Calculated properties

[DFT-HSE06] Ag6Zn6Sn [No. 12]: DOS near EF (about ±0.4 eV) = 0.229 states/eV per atom
[DFT-HSE06] Heusler MnCo2Si [No. 225]: DOS near EF (about ±0.4 eV) = 0.269 states/eV per atom, spin polarization near the Fermi level = 30.19 %, highest spin moment of any atom = 3.460 μB [measured: ordered moment 3.57 μB (Heusler, for Mn)]
[vdW-DF3-opt1] BaCd2 [No. 74], Sr(Ba), 1 out of 8: DOS near EF (about ±0.4 eV) = 0.782 states/eV per atom
[HISS] AuAsTe [No. 62]: DOS near EF (about ±0.4 eV) = 0.203 states/eV per atom
[rVV10] MoVS3Se [No. 156], neutral v(S) (site 3 of 6), 36 atoms per supercell: DOS near EF (about ±0.4 eV) = 0.300 states/eV per atom, spin polarization near the Fermi level = -19.48 %, net spin magnetic moment per cell = 3.603 μB, highest spin moment of any atom = 0.760 μB
[BEEF-vdW] Ti2Nb4CN5 [P1]: DOS near EF (about ±0.4 eV) = 0.446 states/eV per atom
[DFT-PBEsol] Hf4CuS8 [No. 119], neutral V(Hf), 26 atoms per supercell: DOS near EF (about ±0.4 eV) = 0.349 states/eV per atom
[DFT-HSE06] HfZr3NbN5 [R3m], neutral O interstitial, 30-atom cell: DOS near EF (about ±0.4 eV) = 0.250 states/eV per atom
[EV93] Co13Ni3 [No. 38], neutral V(Co) (site 6 of 7), 32 atoms per supercell: DOS near EF (about ±0.4 eV) = 0.951 states/eV per atom, spin polarization near the Fermi level = -69.73 %, net spin magnetic moment per cell = 45.75 μB, highest spin moment of any atom = 1.753 μB
[vdW-DF3-opt1] Pt2Bi3Te [P-3], Pb substituting for Pt (next to 6 Bi), 1 in 12: DOS near EF (about ±0.4 eV) = 0.476 states/eV per atom
[HISS] Ba2Pd4AuSn3 [P-4m2], Si substituting for Sn (5-fold site), 16.7% Si: DOS near EF (about ±0.4 eV) = 0.379 states/eV per atom
[DFT-PBEsol] La4Pt3Au [Pmm2], neutral Pt-on-La antisite (next to 7 Pt), 32-atom cell: DOS near EF (about ±0.4 eV) = 0.702 states/eV per atom
[TM] B2 PdIn: DOS near EF (about ±0.4 eV) = 0.340 states/eV per atom
[HISS] Cd4SnSe5 [C2/m], Zn substituting for Cd (site 1 of 2), 1 in 12: DOS near EF (about ±0.4 eV) = 0.065 states/eV per atom
[r2SCAN+D3(BJ)+SOC] HfTiZnGa [I-4m2], neutral Ti-on-Ga antisite, 32-atom cell: DOS near EF (about ±0.4 eV) = 0.790 states/eV per atom
[WC] Sr3Pt4Ge2 [No. 12]: DOS near EF (about ±0.4 eV) = 0.429 states/eV per atom
[SG4] AgSn4Sb5 [No. 139], Ge(Sn) (site 2 of 2), 1 out of 20 (remark: doubtful: the cells may differ in a second way, such as a distortion that only some of them made, so their differences needn't come from the stated change): DOS near EF (about ±0.4 eV) = 0.495 states/eV per atom
[optB88-vdW] TaS2 (tantalum disulfide) [No. 166]: DOS near EF (about ±0.4 eV) = 0.460 states/eV per atom
[DFT-PBEsol] TlAuSe [No. 12], As(Se), 1 out of 12 (remark: doubtful: the average over energy may be far from the value at the Fermi level itself, and can even change the other way): DOS near EF (about ±0.4 eV) = 0.192 states/eV per atom
[DFT-PBEsol] Nb5Si3 [Fmmm], Ti substituting for Si (10-fold site), 1 in 12: DOS near EF (about ±0.4 eV) = 0.472 states/eV per atom
[rMS-RPBEl] Hf2Pt9Ga [No. 123], neutral V(Pt) (site 3 of 4), 24 atoms per supercell: DOS near EF (about ±0.4 eV) = 0.394 states/eV per atom
[r2SCAN+SOC] LaAl [No. 63], Sn(Al) (10-fold site), 1 out of 16: DOS near EF (about ±0.4 eV) = 0.656 states/eV per atom
[DFT-r2SCAN] Y4GaAsS2 [No. 10], neutral Ga(S) (site 1 of 2), 32 atoms per supercell: DOS near EF (about ±0.4 eV) = 0.384 states/eV per atom
[DFT-r2SCAN] SmZn2Al2 [No. 139] (remark: not the ground state): DOS near EF (about ±0.4 eV) = 0.901 states/eV per atom, spin polarization near the Fermi level = 62.98 %, highest spin moment of any atom = 5.602 μB